compound, symmetry, case, functional, remark, result
an adlayer of CHC on Al/Sc-terminated Al3Sc(111), -, 1.16 nm² cell, optB88-vdW//rev-vdW-DF2, not checked against measurements; lies above a mixture of thinner and denser layers in rev-vdW-DF2, "average formation energy per adsorbate at a coverage of 3.4 nm⁻², relative to gas-phase CH4 and H2 3.04 eV"
gas-phase ion-pair formation e⁻ + BCl3(SMe2) → BCl3⁻ + Me2S⁺ + e⁻, -, -, B2GP-PLYP-D3(BJ)//ωB97X-D3(BJ), not checked against measurements, thermodynamic threshold energy at 0 K 8.73 eV
the 180° domain wall on (31-40) in wurtzite AlP, -, "an IDB* with a kink every 3½ cells, whose step moves those kinks", r2SCAN+rVV10, not checked against measurements; small changes of the gap are unreliable, "computed band gap (of a single domain, on the supercell's k-mesh) 2.26 eV; computed band gap (with the walls, on the supercell's k-mesh) 2.25 eV; valence band edge relative to the single-domain value 0.01 eV; CBM shift with respect to the single domain 0.00 eV"
one H2 molecule on free-standing pristine monolayer 1H-MoSe2, -, -, r2SCAN+rVV10, r2SCAN+rVV10 missed its lab check on the few such cases measured, ΔE_ads in the physisorption well (negative when bound) -0.030 eV
the gas-phase dissociative ionization e⁻ + CF3SF5 → SF5 + CF3⁺ + 2 e⁻, -, parent molecule: trifluoromethylsulfur pentafluoride, ωB97M-V//ωB97X-D3(BJ), not checked against measurements, thermodynamic threshold energy at 0 K 11.72 eV
an adlayer of NH on Al/Co-terminated CoAl(110), -, 0.91 nm² cell, rev-vdW-DF2, "the surface itself rearranges; may be far too high, as forms that rebuild the surface were set aside", Φ at 15.4 adsorbates per nm² 2.87 eV; layer-averaged Bader charge of the adsorbates at a surface density of 15.4 nm⁻² -1.15 e
3-atom Co nucleus on low-cristobalite SiO2(101) covered with 4.9 Si-CH3 moieties per nm², -, unreacted with the surface, DFT (PBEsol), the same calculation in r2SCAN+rVV10 missed its lab check; an atom lies within the surface; rests on an intact structure that is metastable against reacting with the surface; the flat form isn't level, energy of the heaped or upright form less the flat-lying form 0.50 eV
electron-attachment-induced fragmentation of vapor-phase ZrCl3 into ZrCl2⁻ and neutral Cl, -, -, r2SCAN-D4//ωB97X-D3(BJ), not checked against measurements, thermodynamic threshold energy at 0 K 3.96 eV
gas-phase reaction Sc(dmp)3 → Sc(dmp)2 + dmp, -, dmp: 3-dimethylaminopropyl, a collision-limit estimate on PBE0-D3(BJ), not checked against measurements; the functionals disagree widely, log10 of an upper bound on the high-pressure rate constant in s⁻¹ at 200 °C -10.7; log10 of an upper bound on the high-pressure rate constant in s⁻¹ at 300 °C -4.9; log10 of an upper bound on the high-pressure rate constant in s⁻¹ at 400 °C -0.9
D022 Ni3V, -, -, RPBE + Boltzmann transport, the same calculation in r2SCAN missed its lab check, "a-axis electron mean free path at 295 K, ρλ/ρ_ph 7.79 nm; phonon-limited electron mean free path at 295 K along the c axis, calculated as ρλ divided by the phonon-limited resistivity 7.76 nm; current-weighted average electronic mean free path in the a direction at 295 K 8.62 nm; current-weighted electron MFP along c at 295 K 8.65 nm"
the reaction CHNH* → CNH* + H* on Si-terminated Mo5Si3(110), -, -, harmonic transition-state theory on optB88-vdW//rev-vdW-DF2, "the same calculation in rev-vdW-DF2 missed its lab check on barriers; the barrier may be too low, as DFT didn't follow the whole path; a much lower path may exist", "log10 k_fwd (s⁻¹) at 200 °C 3.0; log10 k_fwd (s⁻¹) at 300 °C 5.1; log10 k_fwd (s⁻¹) at 400 °C 6.6; log10 of the reverse rate constant in s⁻¹ at 300 °C, per site at unit coverages 6.2"
"(Zn, Zr)-codoped GaN in the rocksalt structure (12.5% and 12.5% of cation sites, respectively)", -, "stress-free, one quasi-random Ga36Zn6Zr6N48 cell", HSE06 on r2SCAN+rVV10 geometries, this method missed its lab check, computed band gap (counting any defect levels) 2.35 eV
β-Si3N4(0001) with 6.0 NH2 and 6.0 NH per nm², -, "adsorbed product of the step N-H* + SiPh(OMe)3 → N-SiPh(OMe)2* + MeOH, coverage 0.67 per nm²", r2SCAN on r2SCAN+rVV10 geometries, the product may have lower forms, vacuum-level shift upon adsorption (vs. the adsorbate-free surface) 0.16 eV
"amorphous SiO2 MIM capacitor with (110)-oriented Mo electrodes, 1.8 added O atoms per nm² and one Mo replaced by Si", -, "in the electrode's outer plane at interface 1, at a site bonded to 6 Mo + 2 O, 8.9×10¹³ per cm²", r2SCAN meta-GGA, one site in one model; includes another atom's leaving its site; includes a wider rearrangement of the stack; only its sign was checked against measurements, Δφ_bn (positive if EWF rises) -0.02 eV
Σ3 (112)[1-10] symmetric tilt grain boundary of CsCl-structured NiAl with substitutional Ti on Al sites, -, 2.49 solute atoms per nm², LAK + Landauer transport, the same calculation in r2SCAN missed its lab check on pure metals' clean boundaries; may not be converged, added area-specific resistance vs. the undoped boundary 0.253 fΩ m²; resistance–area product (RA) 0.559 fΩ m²; R̄ 36.9 %; Landauer G/A 0.6598 ×10¹⁵ S/m²
ZnGaInO4, P2/m, "(W_In–H_i) defect complex, with its cations ordered, on the In site with 6 O neighbours at a mean 2.19 Å, net spin 1 μB at charge +3 and 2 μB at charge +2", HISS, "the pair isn't bound at some charges; such barriers missed their lab check, and real ones can be far lower", "Marcus electron-capture barrier, q = +3 0.01 eV; hole capture barrier from Marcus theory (initial charge state +2) 0.82 eV"
an extra Ru atom in amorphous Zn2SiO4, -, mean over cells' lowest sites, r2SCAN+rVV10 on r2SCAN geometries, not checked against measurements; a learned potential made the glass, charge-state transition level (+4/+3) referenced to the VBM 0.45 eV; charge-state transition level (+3/+2) referenced to the VBM 1.18 eV; charge-state transition level (+2/+1) referenced to the VBM 1.49 eV; charge-state transition level (+1/0) referenced to the VBM 2.24 eV
amorphous HfO2, -, "reaction Hf-O + HCl → Hf-Cl + H-O of one molecule with one Hf-O bond, at one 2.12 Å bond picked as typical, with the attacked Hf bonded to 7 O, and the leaving O to 4 Hf at angles of 97°, 103° and 104° to the bond, before the molecule comes", r2SCAN+rVV10, a learned potential made the glass, attacked-Hf Bader charge 2.64 e; leaving O Bader charge -1.30 e
AlN(10-10) passivated with one NH2 group on every outermost Al and one H atom on every outermost N, -, "band of the C-H stretch of CH2 bonded to C and N (the 2nd highest in wavenumber of 3 such; one mode per cell) at the reacting site after the step N-H* + Hf(NEtMe)4 → N-Hf(NEtMe)3* + HNEtMe, 0.9 nm² cell", DFT (PBEsol), not checked against measurements; the product may have lower forms, IR band intensity per simulation cell (electric field along the surface normal) 11 km/mol
Cl2 adsorbed on H-terminated Si(100)-(2×1) with one H per dimer atom, -, "coverage 0.85 per nm², intact", RPBE-D3//r2SCAN+rVV10, "not checked against measurements; at best metastable, as a reacted form is lower in r2SCAN+rVV10", adsorption energy (negative if bound) -0.24 eV
diamond-cubic Ge, Fd-3m, "Fe on Ge's site, net spin 2 μB at charge 0 and 3 μB at charge -1, in a metastable form at charge -1", DD-r2SCAN, the spin is unsure; may be a broken-symmetry spin state; a lower electronic state was found; depends on the cell's size; such values missed their lab check, vertical emission energy for radiative electron capture at charge state 0 0.47 eV; vertical photoionization energy for electron emission from charge state -1 0.55 eV; vertical emission energy for radiative capture of a hole by the defect in charge state -1 0.15 eV; Franck-Condon photoionization energy for hole release from charge 0 0.23 eV
"S adatom on fcc Cu(100), one per surface cell", -, 102 Å² surface cell, r2SCAN meta-GGA, not checked against measurements, fraction of reflected electrons with conserved in-plane wavevector 0.60; electron band-switching probability on reflection 0.00
first intermediate in the aqueous cleavage of the Si-N bond of Si(OH)F2-NHSiH3 (a cluster model of silicon nitride) by HF with H3O⁺, -, "3 further explicit waters, etchant at 1 mol/L, its parts already together, associative path; at this point: adduct", ωB97M-V/SMD//B3LYP-D4, -, Si-N Wiberg bond order (bond to the leaving group) 0.73; intrinsic atomic orbital (IAO) charge on the Si center 1.99 e; IAO partial charge of the leaving nitrogen atom -1.18 e
reaction MoOCl4(g) + 2 SiCl4(g) + 7 H2(g) → MoSi2(s) + 12 HCl(g) + H2O(g), -, -, CCSD(T) with measured sublimation enthalpies and rev-vdW-DF2's formation energy of the solid, -, Δ_rH(298 K) 3.39 eV
"initially bare Ir(111), after adsorbing 5.2 Cl per nm²", -, "reaction Cl(g) → Cl(surface), 0.76 nm² cell", RPBE//r2SCAN+rVV10, r2SCAN+rVV10 missed its lab check, mean ΔE_rxn from zero up to this coverage -2.43 eV
isolated neutral Ba–La atom pair, -, "lowest electronic state found, spin-unrestricted", scalar-relativistic r2SCAN, -, S² expectation value at an internuclear distance of 2.4 Å 3.79; S² expectation value at an internuclear distance of 2.6 Å 8.76; S² expectation value at an internuclear distance of 2.8 Å 8.76
"Mo(110)-(2×1)-O (0.5 ML, threefold hollow sites) after adsorption of 21.5 F atoms/nm²", -, 1.12 nm² cell, RPBE//r2SCAN+rVV10, "a rebuilt layer, which a real surface needn't reach; r2SCAN+rVV10 missed its lab check on level shifts", Φ 6.36 eV; shift in work function (ΔΦ) caused by the surface modification 1.46 eV
gas-phase reaction AgCl(py) → AgCl + pyridine, -, py: pyridine, r2SCAN-D4//PBE0-D3(BJ), not checked against measurements, bond dissociation enthalpy at 298 K 144.4 kJ mol⁻¹
amorphous phase of In-Ga-Zn-O with 4:2:3 cation stoichiometry, -, "Ga atom (bonded to 5 O; 3.82 Å from the defect) at an O vacancy holding two H (charge +2; as one H on metal and a hydroxyl; the missing O was bonded to 3 In and 1 Zn; nearest metals In at 2.0 Å, Zn at 2.1 Å, In at 2.3 Å, In at 2.7 Å and Ga at 3.1 Å)", HSE06 on r2SCAN geometries, such values missed their lab check; a learned potential made the glass, ⁷¹Ga C_Q 7.3 MHz
Pca2₁ Hf0.5Zr0.5O2, -, "clamped to the polar phase's (111) plane at 0% biaxial strain, in its own lowest orientation, one quasi-random Hf16Zr16O64 cell", HSE06 on r2SCAN+rVV10 geometries, not checked against measurements, energy relative to the polar o-phase (Pca2_1) film 0.0 meV per formula unit
"bare, unpassivated (110) RuAl", -, "N atom (bonded to 2 C and Ta, and to Ru of the surface; one of 2 alike) of intact adsorbed Ta(NMe2)5, coverage 1.00 per nm²", r2SCAN ΔSCF on r2SCAN+rVV10 geometries, "its lab check passed, but had no case like this; at best metastable, as a reacted form is lower", Fermi-referenced N 1s XPS binding energy calibrated to a single measured peak 398.51 eV
Ru(0001) slab with H adatoms in threefold fcc sites at full monolayer coverage, -, "intact adsorbed CH2, coverage 0.99 per nm²", r2SCAN on r2SCAN+rVV10 geometries, a bond of the surface opens, surface work function in the presence of the adsorbate 4.62 eV